an O vacancy with added H near the interface of SiO2 on the polar faces of 4H-SiC, 2.6 Å into the amorphous SiO2 from interface 1, the Si face, (0001), of 4H-SiC against SiO2 by HISS (remark: one site in one model; shallow levels aren't counted; the passivant doesn't stay bonded at the defect) → thermodynamically stable charge state with E_F at the 4H-SiC valence band maximum 1 e, defect charge state with the Fermi level at the conduction band edge of 4H-SiC -1 e